Computed values

Co(cyclo[CCHCHCHCH])(CO)2 adsorbed on Co/Si-terminated CoSi(100) | rev-vdW-DF2 (remark: some starts fell apart, so it may be short-lived) | shortest bond from adsorbate Co to surface Si: 2.32 Å | shortest bond from adsorbate Co to surface Co: 2.59 Å | shortest bond from adsorbate C to surface Co: 1.83 Å | shortest bond from adsorbate C to surface Si: 2.30 Å | longest Co-C bond length within the adsorbate: 2.18 Å | longest C-C bond length within the adsorbate: 1.46 Å